Computed values

DFT (PBEsol) run on CaIn2Te4 [I422], -4.5% biaxial strain in the (001) plane finished: mh* (harmonic average over directions) = 0.360 m0, elastic strain energy = 27.69 meV/atom, half-trace of the in-plane stress tensor (compression negative) = -3.180 GPa
MS2 run on InSeI [P3m1], on the lattice of InSeBr finished: mh* (harmonic average over directions) = 0.671 m0
SCAN run on SeO₂ [No. 19], +2.4% shear, axes [100] and [001] finished: mh* (harmonic average over directions) = 8.367 m0
DFT (PBEsol) run on Tl2SnCl6 [Fm-3m], +1.5% biaxial strain in the (001) plane, other dimensions held (remark: doubtful) finished: mh* (harmonic average over directions) = 1.506 m0
DFT-LDA run on PbCd₂SSe₂ [No. 8] finished: mh* (harmonic average over directions) = 0.772 m0
DFT (r2SCAN) run on InAsS2 [C2/m] finished: mh* (harmonic average over directions) = 0.789 m0
optB88-vdW run on ordered W₀.₅Mo₀.₅S₁.₅Te₀.₅, atomically thin sheet, +1.6% equibiaxial in-plane strain finished: mh* (harmonic average over directions) = 2.130 m0
r2SCAN+D3(BJ) run on C10H18Br2N4Se2Sn [P-1] (remark: doubtful) finished: mh* (harmonic average over directions) = 3.167 m0
GLLB-SC run on ordered MgSe₀.₅S₀.₅ [No. 115], uniaxial strain ε = -3% along [100] (remark: doubtful) finished: mh* (harmonic average over directions) = 0.703 m0
MGGAC run on ordered In₀.₈Al₀.₂P₀.₈Sb₀.₂ [No. 44], at 4 GPa (remark: doubtful) finished: mh* (harmonic average over directions) = 0.305 m0
WC run on B2SbAs [Cm], +2% uniaxial strain along [100] finished: mh* (harmonic average over directions) = 0.277 m0, elastic strain energy = 4.577 meV/atom, tension-positive uniaxial stress = 4.530 GPa
PBEsol+D3(BJ) run on Ag₆SbPS₆ [No. 146] (remark: doubtful: the gap is so narrow that the bands may be inverted) finished: mh* (harmonic average over directions) = 0.379 m0
mTASK run on tetragonal BiOBr [No. 129], -4.5% biaxial strain in (001), no Poisson relaxation finished: mh* (harmonic average over directions) = 0.970 m0, median optical transition energy E_med = 7.543 eV
vdW-DF2 run on NaAlSiS4 [I-4] (remark: doubtful) finished: mh* (harmonic average over directions) = 1.931 m0
DFT (r2SCAN) run on KInS₂ [No. 5] finished: mh* (harmonic average over directions) = 0.938 m0
SCAN run on C₁₂H₁₂S₄ [No. 14], at 6 GPa finished: mh* (harmonic average over directions) = 0.580 m0
DFT (PBEsol) run on Zn4O3S [I-42m], +1.6% uniaxial strain along [110] finished: mh* (harmonic average over directions) = 0.343 m0, elastic strain energy = 1.041 meV/atom, tension-positive uniaxial stress = 1.613 GPa
revTPSS run on TiSiO4 [I41/a], +4.5% uniaxial strain along [110] (remark: doubtful) finished: mh* (harmonic average over directions) = 1.294 m0
HSE06+D3 run on N3Cl [Cmc21], at 2 GPa (remark: doubtful) finished: mh* (harmonic average over directions) = 5.864 m0
r2SCAN+D4 run on C₂Cl₄N₃P [No. 63] finished: mh* (harmonic average over directions) = 1.827 m0
DFT (PBEsol) run on CuCPS [No. 160] finished: mh* (harmonic average over directions) = 0.486 m0
DFT (r2SCAN) run on Na₅BiO₅ [No. 12] (remark: doubtful) finished: mh* (harmonic average over directions) = 3.921 m0
r2SCAN+D3(BJ) run on AgCN [No. 160], +1% biaxial strain in (112̄0), no Poisson relaxation (remark: doubtful: it relaxed to a cell whose proportions differ from the given one's by over 8%) finished: mh* (harmonic average over directions) = 1.408 m0, elastic strain energy = 2.072 meV/atom, half-trace of the in-plane stress tensor (compression negative) = 2.226 GPa
r2SCAN+D3(BJ) run on C₆H₁₀BrNO₂ [No. 2] (remark: doubtful) finished: mh* (harmonic average over directions) = 5.170 m0
DFT (PBEsol) run on Hf2CN4 [P-3m1], +3% biaxial strain in the (0001) plane (remark: doubtful) finished: mh* (harmonic average over directions) = 1.446 m0
DFT (r2SCAN) run on Mg3PbSe2Te2 [Fmm2] finished: mh* (harmonic average over directions) = 0.832 m0
PBEsol+U run on AuGaCl4 [I-4] (remark: doubtful) finished: mh* (harmonic average over directions) = 4.561 m0
DFT-LDA run on GaSBr [No. 38] finished: mh* (harmonic average over directions) = 0.818 m0
DFT (PBEsol) run on Ge6SSe3Te2 [P3m1] finished: mh* (harmonic average over directions) = 0.125 m0
DFT (r2SCAN) run on Zn6S3Se2Te [R3m] finished: mh* (harmonic average over directions) = 0.329 m0
WC run on C12H30I4N2 [C2/m], at 3 GPa (remark: doubtful) finished: mh* (harmonic average over directions) = 2.825 m0
DFT (PBEsol) run on YGa₅AlN₇ [No. 160] finished: mh* (harmonic average over directions) = 1.115 m0